When Ge<sub>Al</sub> (4-fold site) in Al<sub>3</sub>ZnPd<sub>4</sub>La<sub>2</sub> (C222, no. 21) (sublattice concentration 1/9) is calculated with MACE-MPA-0 (machine-learned potential) (remark: doubtful), the substitution energy E<sub>sub</sub> is -0.08 eV.